Calculated properties

Q: What does DFT-r2SCAN give for the Bi-C pair (Bi_Ge–C_Ge) in alpha-germanium (at the measured lattice, charge -1, C3v symmetry, local vibrational mode: the highest of 2, 2-fold degenerate) (remark: the structure may be metastable in r2SCAN; may depend on the cell's size and k-points)?
A: The harmonic wavenumber is 587 1/cm and the harmonic LVM frequency (defect carbon as ¹³C instead of ¹²C) is 565 1/cm.

Task: estimate the DFT-r2SCAN result for the Al-Al pair (Al_Hf–Al_Hf) in monoclinic hafnium oxide (spin magnetic moments of 1 and 0 μB in charge states -1 and -2, respectively, metastable in charge state -2) (remark: one charge is never the lowest (negative U)).
Answer: mass-weighted structural difference ΔQ = (Σ mi ΔR_i²)^½ between charge states -1 and -2 3.62 amu^½ Å and ΔR_max between charge states -1 and -2 0.47 Å

Q: What does DFT-HSE06 give for a C atom (bonded to 4 Si at 1.87 to 2.01 Å; 2.9 Å from the defect's centre; 1.5 Å into the 4H-SiC from the interface at the Si face (0001) of 4H-SiC) at a C vacancy (charge 0; 3.8 Å into the 4H-SiC from the interface at the Si face (0001) of 4H-SiC) in a stack of SiO₂ on polar 4H-SiC surfaces (remark: one small model of the interface)?
A: The net charge on C from ground-state IAO population analysis is -1.02 e.

Q: What does DD-r²SCAN give for a Mg dopant on a Zr site (Mg_Zr) in monoclinic zirconia (space group P2₁/c, no. 14) (net spin moment: 0 μB for charge 0, 1 μB for charge -1) (remark: one charge is never the lowest (negative U); such values missed their lab check)?
A: The vertical luminescence energy for conduction-band electron capture, initial defect charge 0 is 0.11 eV.

Q: What does r²SCAN-D4//ωB97X-D3(BJ) give for the protolytic ligand exchange Mo(N(CH₃)₂)4 + HI → Mo(N(CH₃)₂)3I + HN(CH₃)₂ in the gas phase (remark: the same calculation in ωB97M-V missed its lab check on transition metals' reaction enthalpies)?
A: The ΔrH(298 K) is -71.9 kJ mol⁻¹.

Q: What does harmonic transition-state theory on RPBE//rev-vdW-DF2 give for the reaction Ta((CH3)3CN)(HN(CH3)2)(N(CH3)2)(NH)* → Ta((CH3)3CN)(N(CH3)2)(NH)* + HN(CH3)2* on N-terminated ε-TaN(10-11) (remark: only an estimate, as no saddle converged)?
A: The log10 of the forward rate constant in s⁻¹ at 200 °C is 9.4, the log10 of the forward rate constant in s⁻¹ at 300 °C is 10.2, the log10 of the forward rate constant in s⁻¹ at 400 °C is 10.8 and the log10(k_rev/s⁻¹) at 300 °C, per site at unit coverages is -3.8.

Task: estimate the LAK ΔSCF on r²SCAN geometries result for a Zn atom (neighbours O at 1.95, 2.08, 2.10 and 2.17 Å; H at 1.70 Å; nearest metal Ga at 2.82 Å; 1.7 Å from the defect) at an O vacancy with one H 2.9 Å away (charge -1; as H on metal; the missing O was bonded to 2 In, 1 Ga and 1 Zn; the metals nearest to the vacant site are In at 1.4 Å, Ga at 1.7 Å, In at 2.5 Å, Zn at 2.5 Å and In at 3.6 Å) in amorphous In-Ga-Zn oxide (In:Ga:Zn = 3:1:1) (remark: not checked against measurements; a learned potential made the glass; metals trap two of the electrons, and in HSE06 such forms are almost never as stable as charge +1; without the cell's charged background, about 0.2 eV higher per unit of positive charge).
Answer: Zn 2p XPS binding energy shift vs. the mean over Zn atoms in the defect-free film 0.00 eV

Q: What does r²SCAN on HSE06 geometries give for a Mn dopant on a Ti site (Mn_Ti) in anatase titanium dioxide (charge 0, spin 3/2, about D2d symmetry, nucleus: Mn with 6 O at 1.89 to 1.90 Å, part of the defect and with the most spin) (remark: not checked against measurements)?
A: The e²Qq/h (⁵⁵Mn) is -15.7 MHz.

Q: What does DFT-HSE06 give for O vacancy close to the GaN(0001)/Al₂SiO₅ interface (0.8 Å into the amorphous Al2SiO5 from interface 1, the Ga face, (0001), of GaN against Al2SiO5, at a site bonded to 2 Al + 1 Ga, Fermi level at the VBM of GaN, against O2 molecules) (remark: one site in one model; a lower structure may be missing; not checked against measurements)?
A: The defect formation energy in charge state +2 is -0.09 eV.

Q: What does HSE06-D3(BJ)//r²SCAN+rVV10 with a CCSD(T) cluster correction give for the reaction N-SiHCl2* + H → N-SiCl2* + H2 (hydrogen abstraction by a radical; following N-H* + SiHCl3 → N-SiHCl2* + HCl; the grafted Si is bonded to one NH of the surface) on β-Si₃N₄(0001) terminated with 6.0 NH₂ and 6.0 NH groups per nm² (computational cell spanning 1.50 nm^2) (remark: not checked against measurements; no other adsorption site was searched)?
A: The ΔE_ads of the pre-reaction complex (negative when bound) is 0.01 eV.

Q: What does DFT-r2SCAN give for Mn in an interstitial position (Mnᵢ) in 3C-gallium phosphide?
A: The QTAIM charge of the Mn atom with the defect in the +2 charge state is 0.97 e, the QTAIM charge of the Mn atom with the defect in the +1 charge state is 0.75 e and the QTAIM charge of the Mn atom with the defect in the 0 charge state is 0.58 e.

Q: What does PBEsol on r²SCAN geometries give for Sc diffusing by the vacancy mechanism in platinum dialuminide (space group Fm3̄m, no. 225) (on the Al sublattice, in a pair with one Al vacancy) (remark: not checked against measurements; activation energies built on it missed their lab check)?
A: The migration energy for three-dimensional diffusion is 0.94 eV and the highest transition-state energy among the impurity hops, referenced to the ground-state impurity–vacancy complex is 0.40 eV.

Task: estimate the DFT-PBEsol result for the band of the O-C stretch of CH3 bonded to O (mixed with the Hf-O stretch of O bonded to C and Hf; the higher in wavenumber of 2 such; one mode per cell) at the reacting site after the step O-Hf(OMe)3* + H2O → O-Hf(OH)(OMe)2* + MeOH (earlier: Hf(OMe)4 monomer binds at O-H and loses OMe as MeOH) on (101) surface of α-cristobalite SiO₂ with 4.9 Q³ silanols/nm² (slab model with a cell area of 1.6 nm²) (remark: not checked against measurements; the product may have lower forms).
Answer: absolute IR intensity A per cell (E-field perpendicular to the surface) 180 km/mol

Task: estimate the RPBE on r²SCAN+rVV10 geometries result for a short-circuited W(110)/Hf₀.₅Zr₀.₅O₂(001)/W(110) capacitor with a polar Pca2_1 film (8 cation planes thick, ordered alloy, bcc W strained to fit the film, abrupt single-domain model, polarization counted from cubic fluorite, with Mg in place of all the outermost cations and 1 O removed for each outermost cation at its top interface, polarized toward the top interface) (remark: not checked against measurements; the film became distorted at an interface).
Answer: out-of-plane electric field in the film (negative when opposite to the polarization) 4.5 MV/cm

Q: What does B3LYP-D4/C-PCM give for the fourth intermediate in the aqueous cleavage of the W-O bond of WO2(OH)-OWO2OH (a cluster model of WO3) by H2O2 (keeping its O-O bond) (3 further explicit waters, etchant at 1 mol/L, a path on which the metal first binds the new group; at this point: with the bond whole and a new group other than water on the metal)?
A: The interatomic distance r(W-O) for the bond to the departing group is 2.353 Å.

Q: What does PBE0-D3(BJ)/SMD//B3LYP-D4 give for OH⁻-mediated Ta–O bond scission in the Ta₂O₅ model cluster TaO(OH)₂-OTaO(OH)₂ in water (4 extra explicit H2O, [etchant] = 1 M, hydrolysis pathway) (remark: this method missed its lab check; the change with temperature is unreliable; the metal has fewer neighbors than in many solids, so may react far more easily than its film; the metal may hold too few waters; ωB97M-V's barriers on metals are below measured ones; forms with a further bridge, which can be much lower, were left out)?
A: The log10 of the Eyring rate constant per bond (s⁻¹) at 80 °C and 1 M etchant is 4.9.